Simulation summary

ωB97M-V//r²SCAN+rVV10 run on adsorption structure of C2H4 on dehydrated a-SiO2 bearing 1.4 free OH nm⁻² and strained, surface-exposed silicon atoms, coverage 0.69 per nm², reacted: 1 of its C on 1 Si, 1 of its C on 1 O, inserted into a surface bond, and in the surface 1 Si-O bond opened (remark: the same calculation in r2SCAN+rVV10 missed its lab check; one small patch, and a learned potential made the glass; the surface is metastable, as it has a lower form; other products may be lower) finished: reactive adsorption energy from the gas (negative if exothermic) = -1.64 eV
r²SCAN+rVV10 run on XeF2 adsorbed on Mo(110), with half a layer of O in threefold hollows (2×1), coverage 0.89 per nm², reacted: split into Xe (unbound) and 2 × F (on Mo), 2 Xe-F bonds opened (remark: not checked against measurements) finished: reactive adsorption energy from the gas (negative if exothermic) = -7.01 eV
rev-vdW-DF2 run on O3 over W(110) half covered by a (2×1) O adlayer in threefold hollows, coverage 0.88 per nm², reacted: split into 3 × O (on W), 2 O-O bonds opened (remark: not checked against measurements) finished: reactive adsorption energy from the gas (negative if exothermic) = -12.77 eV
RPBE-D3//r²SCAN+rVV10 run on XeF2/Si(100)-(2×1)-Cl (one Cl bonded to each dimer atom), coverage 0.85 per nm², reacted: split into Xe (unbound) and 2 × F (on Si), 2 Xe-F bonds opened (remark: not checked against measurements; other products may be lower) finished: reactive adsorption energy from the gas (negative if exothermic) = -5.49 eV
rev-vdW-DF2 run on SiHMe3 adsorbed on bare TiN(111), ending in Ti, coverage 1.08 per nm², reacted: split into SiC3H7 (on Ti) and 3 × H (on Ti), 1 Si-H and 2 C-H bonds opened (remark: the same calculation in r2SCAN+rVV10 missed its lab check; other products may be lower) finished: reactive adsorption energy from the gas (negative if exothermic) = -5.02 eV
HSE06-D3//r²SCAN+rVV10 run on SiCl4 adsorbed on fluorinated α-Al2O3(1-102), with 8.2 terminal F and 8.2 bridging F per nm², coverage 0.82 per nm², reacted: split into SiCl3 (on F) and Cl (on Al), 1 Si-Cl bond opened (remark: not checked against measurements; the surface is metastable, as it has a lower form; other products may be lower) finished: reactive adsorption energy from the gas (negative if exothermic) = -1.96 eV
rev-vdW-DF2 run on atomic oxygen on the cobalt (0001) surface with all fcc hollow sites occupied by hydrogen, coverage 1.19 per nm², reacted: OH (with H from the surface, on Co) (remark: not checked against measurements; other products may be lower) finished: reactive adsorption energy from the gas (negative if exothermic) = -4.95 eV
r²SCAN+rVV10 run on B2H6 on the bare p(2×2)-reconstructed Ge(100) surface with buckled dimers, coverage 0.78 per nm², reacted: 1 of its B on 1 Ge, 1 of its H on 1 Ge, rearranged, and in the adsorbate 1 B-H bond opened (remark: this method missed its lab check; other products may be lower) finished: reactive adsorption energy from the gas (negative if exothermic) = -0.68 eV
HSE06-D3//r²SCAN+rVV10 run on MoO2Cl2 adsorbed on bare amorphous InGaZnO4, coverage 0.86 per nm², reacted: split into MoO2Cl (on Ga and O) and Cl (on Zn), 1 Mo-Cl bond opened (remark: not checked against measurements; one small patch, and a learned potential made the glass; other products may be lower) finished: reactive adsorption energy from the gas (negative if exothermic) = -3.51 eV
RPBE-D3//r²SCAN+rVV10 run on Cl2 on Cl-terminated Si0.5Ge0.5(100)-(2×1), with one Cl per dimer atom, coverage 0.82 per nm², reacted: split into 2 × Cl (on Si), 1 Cl-Cl bond opened (remark: not checked against measurements; one random arrangement of the alloy; other products may be lower) finished: reactive adsorption energy from the gas (negative if exothermic) = -1.42 eV
r²SCAN+rVV10 run on GaEt3 adsorbed on fluorinated bixbyite In2O3(111), with 10.1 F per nm², coverage 0.56 per nm², reacted: split into GaC4H10 (on F) and C2H5 (on O), 1 Ga-C bond opened (remark: not checked against measurements; electrons probably enter the slab's conduction band, so it's sensitive to the cell and method; one of several forms of this termination; other products may be lower) finished: reactive adsorption energy from the gas (negative if exothermic) = -2.01 eV
r²SCAN+rVV10 run on CF2 adsorbate on the (110) face of fluorinated rutile SnO2, 4.7 terminal F/nm² and 4.7 bridging F/nm², coverage 0.78 per nm², reacted: CF4 (with F2 from the surface, unbound) (remark: not checked against measurements; electrons probably enter the slab's conduction band, so it's sensitive to the cell and method; depends on the slab's thickness; other products may be lower) finished: reactive adsorption energy from the gas (negative if exothermic) = -0.96 eV
rev-vdW-DF2//r²SCAN+rVV10 run on MeCHO adsorbed on amorphous Si2N2O with 1.7 NH2, 3.4 OH and 3.4 NH per nm², coverage 0.85 per nm², reacted: C2H6NO (with NH2 from the surface, on Si) (remark: not checked against measurements; one small patch, and a learned potential made the glass; the surface is metastable, as it has a lower form; other products may be lower) finished: reactive adsorption energy from the gas (negative if exothermic) = -1.18 eV
RPBE-D3//r²SCAN+rVV10 run on MoO2Cl2 on the fluorinated (111) surface of bixbyite Y2O3 carrying 3.1 bridging F atoms per nm², coverage 0.52 per nm², reacted: split into MoO2Cl (on O and Y) and Cl (on Y), 1 Mo-Cl bond opened (remark: not checked against measurements; other products may be lower) finished: reactive adsorption energy from the gas (negative if exothermic) = -2.59 eV
ωB97M-V//r²SCAN+rVV10 run on HCl adsorbed on bare rutile TiO2(110), coverage 0.87 per nm², reacted: split into Cl (on Ti) and H (on O), 1 Cl-H bond opened (remark: not checked against measurements; depends on the slab's thickness) finished: reactive adsorption energy from the gas (negative if exothermic) = -1.55 eV
vdW-DF2 run on H2 adsorbed on bare θ-TaN(0001), ending in Ta, coverage 1.12 per nm², reacted: split into 2 × H (on Ta), 1 H-H bond opened (remark: the same calculation in r2SCAN+rVV10 missed its lab check; the surface is metastable, as it has a lower form) finished: reactive adsorption energy from the gas (negative if exothermic) = -2.17 eV
HSE06-D3//r²SCAN+rVV10 run on InEt3 adsorbed on bare β-Ga2O3(010), coverage 0.73 per nm², reacted: split into InC4H10 (on O) and C2H5 (on Ga), 1 In-C bond opened (remark: not checked against measurements; the surface is metastable, as it has a lower form; other products may be lower) finished: reactive adsorption energy from the gas (negative if exothermic) = -3.90 eV
rev-vdW-DF2//r²SCAN+rVV10 run on AlMe2Cl adsorbed on bare wurtzite ZnO(10-10), coverage 0.75 per nm², reacted: split into AlCH3Cl (on O and Zn) and CH3 (on Zn), 1 Al-C bond opened (remark: not checked against measurements; counts from the monomer, though the vapour can be largely dimers; other products may be lower) finished: reactive adsorption energy from the gas (negative if exothermic) = -2.96 eV
r²SCAN+rVV10 run on ZrCp(NMe2)3 adsorbed on β-Si3N4(0001) with 6.0 OH and 6.0 NH per nm², coverage 0.67 per nm², reacted: ZrC11H24N3 (with H from the surface, on O) (remark: not checked against measurements; the surface is metastable, as it has a lower form; other products may be lower) finished: reactive adsorption energy from the gas (negative if exothermic) = -1.59 eV
r²SCAN+rVV10 run on H2O2 adsorbed on bare Cu(111), coverage 1.14 per nm², reacted: split into 2 × OH (on Cu), 1 O-O bond opened (remark: this method missed its lab check; other products may be lower) finished: reactive adsorption energy from the gas (negative if exothermic) = -4.04 eV
r²SCAN+rVV10 run on TaCl5 adsorbed on Ir(111), with a quarter layer of O in fcc hollows (2×2), coverage 0.98 per nm², reacted: split into TaCl4 (on Ir and O) and Cl (on Ir), 1 Ta-Cl bond opened (remark: not checked against measurements; other products may be lower) finished: reactive adsorption energy from the gas (negative if exothermic) = -3.54 eV
HSE06-D3//r²SCAN+rVV10 run on WF6 adsorbed at the bare (-111) face of monoclinic ZrO2, coverage 0.75 per nm², reacted: split into WF5 (on O and Zr) and F (on Zr), 1 W-F bond opened (remark: not checked against measurements; other products may be lower) finished: reactive adsorption energy from the gas (negative if exothermic) = -2.80 eV
r²SCAN+rVV10 run on (CH3)2AlCl adsorbed on unterminated Ti(0001), coverage 0.84 per nm², reacted: split into AlCH3 (on Ti), CH3 (on Ti) and Cl (on Ti), 1 Al-C and 1 Al-Cl bonds opened (remark: this method missed its lab check; the slab's magnetism is unchecked; the slab's magnetism is probably much exaggerated; counts from the monomer, though the vapour can be largely dimers; other products may be lower) finished: reactive adsorption energy from the gas (negative if exothermic) = -4.25 eV
rev-vdW-DF2 run on SiH3 adsorbed on Ru(0001), with a quarter layer of O in hcp hollows (2×2), coverage 0.99 per nm², reacted: split into SiH2 (on O and Ru) and H (on Ru), 1 Si-H bond opened (remark: not checked against measurements; other products may be lower) finished: reactive adsorption energy from the gas (negative if exothermic) = -3.92 eV
HSE06-D3//r²SCAN+rVV10 run on WF6 on aminated monoclinic HfO2(001) bearing 3.8 nm⁻² bridging NH2 and 3.8 nm⁻² bridging OH, coverage 0.95 per nm², reacted: split into WNH2F5 (with NH2 from the surface, on Hf and O) and F (on Hf), 1 W-F bond opened (remark: not checked against measurements; the surface is metastable, as it has a lower form; other products may be lower) finished: reactive adsorption energy from the gas (negative if exothermic) = -1.95 eV
vdW-DF2 run on AlMe2Cl adsorbed on bare NiSi(010), in the setting Pnma, whose b is the shortest axis, coverage 0.89 per nm², reacted: split into AlCH3Cl (on Ni and Si) and CH3 (on Si), 1 Al-C bond opened (remark: not checked against measurements; the thin slab distorts; counts from the monomer, though the vapour can be largely dimers; the surface is metastable, as it has a lower form; other products may be lower) finished: reactive adsorption energy from the gas (negative if exothermic) = -1.27 eV
ωB97M-V//r²SCAN+rVV10 run on adsorbed F2 on an isolated S-deficient MoS2 monolayer, one out of every 16 upper-face S atoms being absent, coverage 0.72 per nm², reacted: split into 2 × F (on Mo), 1 F-F bond opened (remark: not checked against measurements) finished: reactive adsorption energy from the gas (negative if exothermic) = -5.07 eV
RPBE-D3//r²SCAN+rVV10 run on MoO2Cl2 on an initially clean (10-10) surface of AlN, coverage 1.08 per nm², reacted: split into MoO2Cl (on Al and N) and Cl (on Al), 1 Mo-Cl bond opened (remark: not checked against measurements; other products may be lower) finished: reactive adsorption energy from the gas (negative if exothermic) = -4.45 eV
rev-vdW-DF2 run on In(CH3)3* on clean RuAl(110), coverage 1.00 per nm², reacted: split into InCH3 (on Al and Ru) and 2 × CH3 (on Al and Ru), 2 In-C bonds opened (remark: the same calculation in r2SCAN+rVV10 missed its lab check; other products may be lower) finished: reactive adsorption energy from the gas (negative if exothermic) = -3.24 eV
vdW-DF2 run on H2S adsorbed on the clean β-Mo2N(001) surface, coverage 0.69 per nm², reacted: split into S (on Mo) and 2 × H (on Mo), 2 S-H bonds opened (remark: the same calculation in r2SCAN+rVV10 missed its lab check; the surface is metastable, as it has a lower form; other products may be lower) finished: reactive adsorption energy from the gas (negative if exothermic) = -2.66 eV
rev-vdW-DF2//r²SCAN+rVV10 run on trimethyl(pyrrolidino)silane adsorbed on bare α-MoO3(010), coverage 0.77 per nm², reacted: its Si on 1 O, rearranged, and in the adsorbate 1 Si-C bond opened and 1 C-N bond formed (remark: not checked against measurements; electrons probably enter the slab's conduction band, so it's sensitive to the cell and method; other products may be lower) finished: reactive adsorption energy from the gas (negative if exothermic) = -2.48 eV
RPBE-D3//r²SCAN+rVV10 run on SiH2Cl2 adsorbed on bare GaAs(110), coverage 0.74 per nm², reacted: split into SiH2Cl (on As) and Cl (on Ga), 1 Si-Cl bond opened (remark: the same calculation in r2SCAN+rVV10 missed its lab check; other products may be lower) finished: reactive adsorption energy from the gas (negative if exothermic) = -1.00 eV